Ti2TeSe6, Sb on the Te site in a sheet, 1 in 5 / DFT-r2SCAN / computed max. energy gap near EF 0.206 eV / computed HOMO-LUMO gap 0.000 eV
KNa2PO3S [Cm], Sb on the S site, 1 in 4 / DD-r2SCANH (remark: doubtful) / computed max. energy gap near EF 2.997 eV